Calculated properties

transition-state theory on r2SCAN+rVV10 predicts that the reaction SiMe3(NMe2) → SiMe3* + NMe2* (opening one of the surface's Si-O bonds; SiMe3(NMe2) = (dimethylamino)trimethylsilane) on alpha-cristobalite SiO2(101) with 4.9 surface Si-H sites/nm² (1.63 nm² supercell, gas pressure 10 Pa) (remark: this method missed its lab check on sticking probabilities; the product can fall back, so it assumes a further step that takes 1 s; with estimated vibrations) has a common logarithm of the net per-site reaction rate in s⁻¹ at 150 °C, competition from other reactions ignored of -26.8, a common logarithm of the net per-site reaction rate in s⁻¹ at 250 °C, competition from other reactions ignored of -24.7, a common logarithm of the net per-site reaction rate in s⁻¹ at 350 °C, competition from other reactions ignored of -23.3 and a common logarithm of the net per-site reaction rate in s⁻¹ at 450 °C, competition from other reactions ignored of -22.3.

transition-state theory on r2SCAN+rVV10 predicts that the reaction [CH3O3S]* + Hf(NMe2)4 → NMe2* + [CH3O3S]Hf(NMe2)3 (Hf(NMe2)4 = tetrakis(dimethylamido)hafnium) at a full inhibitor layer of methanesulfonic acid (bound by MeSO3H + NH2* → CH3SO3* + NH3; 3.4 per nm²) on amorphous Si3N4 with surface densities of 4.3 NH2 and 4.3 NH per nm² (1.16 nm² supercell, gas pressure 10 Pa) (remark: not checked against measurements; a higher saddle may lie on the way; an unconfirmed saddle; its edge-sharing tetrahedra may be unusually reactive; one patch of a glass that a learned potential made; the slab has a lower form; with estimated vibrations) has a common logarithm of the net per-site reaction rate in s⁻¹ at 150 °C, competition from other reactions ignored of -40.9, a common logarithm of the net per-site reaction rate in s⁻¹ at 250 °C, competition from other reactions ignored of -34.4 and a common logarithm of the net per-site reaction rate in s⁻¹ at 350 °C, competition from other reactions ignored of -29.9.

transition-state theory on HSE06-D3(BJ)//r2SCAN+rVV10 gives the reaction OH* + aniline → NHPh* + H2O on amorphous HfO2 surface with an OH density of 6.7 nm⁻² (1.19 nm² supercell, gas pressure 10 Pa) (remark: r2SCAN+rVV10 missed its lab check on sticking probabilities; one patch of a glass that a learned potential made) a common logarithm of the net per-site reaction rate in s⁻¹ at 150 °C, competition from other reactions ignored of -0.9, a common logarithm of the net per-site reaction rate in s⁻¹ at 250 °C, competition from other reactions ignored of 2.0, a common logarithm of the net per-site reaction rate in s⁻¹ at 350 °C, competition from other reactions ignored of 2.2 and a common logarithm of the net per-site reaction rate in s⁻¹ at 450 °C, competition from other reactions ignored of 2.1.

transition-state theory on rev-vdW-DF2//r2SCAN+rVV10 gives the reaction Mo(PhEt)2 → Mo(PhEt)* + PhEt* (Mo(PhEt)2 = bis(ethylbenzene)molybdenum) at a full inhibitor layer of pyridine (bound by pyridine → C5H4N* + ½ H2; 4.6 per nm²) on clean Mo(110) (1.54 nm² supercell, gas pressure 10 Pa) (remark: not checked against measurements; a structure isn't fully relaxed; a surface atom is drawn up, over an unknown barrier; from a constrained structure, not a true saddle; the final products' energy is unknown; with estimated vibrations) a common logarithm of the net per-site reaction rate in s⁻¹ at 150 °C, competition from other reactions ignored of -75.6, a common logarithm of the net per-site reaction rate in s⁻¹ at 250 °C, competition from other reactions ignored of -61.3 and a common logarithm of the net per-site reaction rate in s⁻¹ at 350 °C, competition from other reactions ignored of -51.6.

transition-state theory on r2SCAN+rVV10 predicts that the reaction [C7H5O]* + HfCp(NMe2)3 → NMe2* + [C7H5O]Hf(C5H5)(NMe2)2* (HfCp(NMe2)3 = (cyclopentadienyl)tris(dimethylamido)hafnium) at a full inhibitor layer of benzaldehyde (bound by benzaldehyde → C7H5O* + ½ H2; 2.0 per nm²) on clean W(110) (1.48 nm² supercell, gas pressure 10 Pa) (remark: not checked against measurements; with estimated vibrations) has a common logarithm of the net per-site reaction rate in s⁻¹ at 150 °C, competition from other reactions ignored of -14.9, a common logarithm of the net per-site reaction rate in s⁻¹ at 250 °C, competition from other reactions ignored of -13.4 and a common logarithm of the net per-site reaction rate in s⁻¹ at 350 °C, competition from other reactions ignored of -12.4.

transition-state theory on HSE06-D3(BJ)//r2SCAN+rVV10 gives the reaction O-H* + MoCl5 → O-MoCl4* + HCl at a full inhibitor layer of CF3C2H4SH (bound by CF3C2H4SH + OH* → C3H4SF3* + H2O; 2.7 per nm²) on amorphous Al2O3 surface with an OH density of 7.2 nm⁻² (1.11 nm² supercell, gas pressure 10 Pa) (remark: not checked against measurements; an unconfirmed saddle; one patch of a glass that a learned potential made; other bonds change too; the slab has a lower form; with estimated vibrations) a common logarithm of the net per-site reaction rate in s⁻¹ at 250 °C, competition from other reactions ignored of -6.8, a common logarithm of the net per-site reaction rate in s⁻¹ at 400 °C, competition from other reactions ignored of -3.9 and a common logarithm of the net per-site reaction rate in s⁻¹ at 550 °C, competition from other reactions ignored of -3.6.

transition-state theory on r2SCAN+rVV10 gives the reaction C5HF6O2* + H2O → Hhfac + OH* at a full inhibitor layer of hexafluoroacetylacetone (enol) (bound by Hhfac → C5HO2F6* + ½ H2; 2.5 per nm²) on clean Ru(0001) (1.57 nm² supercell, gas pressure 10 Pa) (remark: this method missed its lab check on layers' densities and losses; includes a rearrangement of the surface; the loss may only thin the layer) a common logarithm of the net per-site reaction rate in s⁻¹ at 150 °C, competition from other reactions ignored of -10.6, a common logarithm of the net per-site reaction rate in s⁻¹ at 250 °C, competition from other reactions ignored of -7.0, a common logarithm of the net per-site reaction rate in s⁻¹ at 350 °C, competition from other reactions ignored of -4.5 and a common logarithm of the net per-site reaction rate in s⁻¹ at 450 °C, competition from other reactions ignored of -2.7.

transition-state theory on r2SCAN+rVV10 gives the reaction Ru(tmm)(CO)3 → Ru(tmm)(CO)2* + CO (Ru(tmm)(CO)3 = tricarbonyl(trimethylenemethane)ruthenium) at a full inhibitor layer of trimethoxy(propyl)silane (bound by Si(nPr)(OMe)3 + H* → SiC5H13O2* + CH4O; 2.0 per nm²) on amorphous TiO2 surface with an OH density of 4.1 nm⁻² (1.46 nm² supercell, gas pressure 10 Pa) (remark: not checked against measurements; one patch of a glass that a learned potential made; with estimated vibrations) a common logarithm of the net per-site reaction rate in s⁻¹ at 150 °C, competition from other reactions ignored of -16.8, a common logarithm of the net per-site reaction rate in s⁻¹ at 250 °C, competition from other reactions ignored of -13.8 and a common logarithm of the net per-site reaction rate in s⁻¹ at 350 °C, competition from other reactions ignored of -11.7.

transition-state theory on optB88-vdW//r2SCAN+rVV10 gives the reaction [C5H7O2]* + Mo(C6H6)2 → [C5H7O2]Mo(C6H6)* + C6H6 at a full inhibitor layer of acetylacetone (enol) (bound by Hacac → C5H7O2* + ½ H2; 3.4 per nm²), less one molecule per cell, on clean (100) surface of TiN (1.78 nm² supercell, gas pressure 10 Pa) (remark: not checked against measurements; a structure isn't fully relaxed; from a constrained structure, not a true saddle; its electronic state is in doubt; the top may be a constrained point on the way into the layer; with estimated vibrations) a common logarithm of the net per-site reaction rate in s⁻¹ at 150 °C, competition from other reactions ignored of -12.3, a common logarithm of the net per-site reaction rate in s⁻¹ at 250 °C, competition from other reactions ignored of -10.0 and a common logarithm of the net per-site reaction rate in s⁻¹ at 350 °C, competition from other reactions ignored of -8.3.

transition-state theory on rev-vdW-DF2//r2SCAN+rVV10 predicts that the reaction HfCp(NMe2)3 → C11H22HfN3* + H* (by C-H scission; HfCp(NMe2)3 = (cyclopentadienyl)tris(dimethylamido)hafnium) at a full inhibitor layer of methanesulfonic acid (bound by MeSO3H → CH3SO3* + ½ H2; 5.4 per nm²), less one molecule per cell, on clean Cu(111) (1.48 nm² supercell, gas pressure 10 Pa) (remark: not checked against measurements; an unconfirmed saddle; assumes that the H is carried off; the inhibitors move aside, over an unknown barrier; the reference layer relaxed to a lower form; with estimated vibrations) has a common logarithm of the net per-site reaction rate in s⁻¹ at 150 °C, competition from other reactions ignored of -2.1, a common logarithm of the net per-site reaction rate in s⁻¹ at 250 °C, competition from other reactions ignored of -2.2 and a common logarithm of the net per-site reaction rate in s⁻¹ at 350 °C, competition from other reactions ignored of -2.3.